DFT results

## half-Heusler SnCoTa
hybrid DFT (HSE06) results
lowest optical phonon at the zone centre (negative if imaginary): 186.2 cm⁻¹

## BaSbAsO6 (P312)
WC results
remark: doubtful
hole mass (harmonic mean over directions): 3.313 m_e

## GeSb (Fm-3m)
DFT (PBEsol) results
volume: 23.5 Å³ per atom

## LiNa3Cs2AsP (Pm)
DFT (r2SCAN) results
lowest optical phonon at the zone centre (negative if imaginary): 35.87 cm⁻¹

## Sc3PtNi2 (P4/mmm)
DFT (PBEsol) results
resistivity at 300 K: 10.8 μΩ cm

## L12 Pd3Pt (Pm-3m), -3% biaxial strain in the (001) plane
DFT (PBEsol) results
lowest optical phonon at the zone centre (negative if imaginary): 129.3 cm⁻¹

## CsRbNa2Zr2O6 (Amm2)
DFT (r2SCAN) results
energy of formation: -2.71 eV per atom

## Y-Ti-Co compound YTi2Co2 (Fmmm)
DFT (PBEsol) results
density of states within about 0.4 eV of the Fermi level: 0.846 states/eV per atom